Calculated properties

According to HSE06 hybrid DFT, Pd5PtAs (#123) has a calculated band gap of 0.00 eV.
At the GGA-PBEsol level, CuPd2V (#123) (remark: without LO-TO splitting) shows a top optical phonon of 267 cm-1.
At the MACE-MPA-0 (machine-learned potential) level, Al3Ni4Nb2Ge3 (#139) (at 10 GPa) shows a lowest optical phonon at the zone centre (negative if imaginary) of 87.82 cm⁻¹.
According to rMS-RPBEl, K2CdGeSe4 (I-4) has a calculated smallest direct gap of 1.937 eV.